Computed values

When the reaction O-[C6H15Si]* + Hf(NMe2)4 → O-Hf(NMe2)3* + [C6H15Si]NMe2 (Hf(NMe2)4 = tetrakis(dimethylamido)hafnium) at a full inhibitor layer of butyl(dimethylamino)dimethylsilane (bound by SiMe2(nBu)(NMe2) + H* → SiC6H15* + C2H7N; 2.1 per nm²), less one molecule per cell, on amorphous SiO₂ with 4.1 OH/nm² (supercell area 1.45 nm², p_gas = 10 Pa) is calculated with transition-state theory on rev-vdW-DF2//r2SCAN+rVV10 (remark: not checked against measurements; an unconfirmed saddle; one patch of a glass that a learned potential made; the slab has a lower form; with estimated vibrations), the log k (base 10, k in s⁻¹) for the surface reaction from the adsorbed state at 250 °C is -10.7.